We ran RPBE//rev-vdW-DF2 on the surface reaction CH₃OH_ads → CH₃O_ads + H_ads on Ru(0001) with 9.8 × 10¹⁴ cm⁻² of preadsorbed CO (supercell area of 1.02 nm²) (remark: the barrier may be too high, as the path starts above the reactants' lowest state; any barrier to entering the layer is left out) and found that its energy of the transition state relative to the gas-phase reactant is 1.20 eV.

We ran r2SCAN+rVV10//rev-vdW-DF2 on the reaction N2H4* → NH2NH* + H* on Mo(110) precovered with 4.5 N(CH3)2 per nm² (1.12 nm² cell) (remark: the same calculation in rev-vdW-DF2 missed its lab check on clean surfaces' barriers; the layer rearranges into a higher form than its reference, and a lower one may exist; any barrier to entering the layer is left out) and found that its energy of the transition state relative to the gas-phase reactant is -0.34 eV.

When the reaction Ir(EtCp)(cod)* → Ir(EtCp)* + cod* on Ir(211) precovered with 1.1 (EtCp) per nm² (1.82 nm² cell, cod: 1,5-cyclooctadiene) is calculated with rev-vdW-DF2 (remark: this method missed its lab check on clean surfaces' barriers; the layer rearranges into a higher form than its reference, and a lower one may exist; close to its periodic image, so may depend on the cell's size; the search may have missed a lower arrangement of the layer; only an estimate, as no saddle converged), the energy of the transition state relative to the gas-phase reactant is -2.71 eV.

We ran r2SCAN+rVV10//rev-vdW-DF2 on the surface reaction CH₃OH* → CH₃O* + H* over Rh(111) in the presence of 1.3 adsorbed acac groups per nm² (1.57 nm² cell, acac: acetylacetonate) (remark: the same calculation in rev-vdW-DF2 missed its lab check on clean surfaces' barriers; any barrier to entering the layer is left out; the slab's lower magnetic state isn't used) and found that its energy of the transition state relative to the gas-phase reactant is -0.03 eV.